Computed values

VPtSi (F$\bar{4}$3m, no. 216), cell parameters taken from VCoSi by r²SCAN -> net magnetic moment μ 0.32 μ_B/atom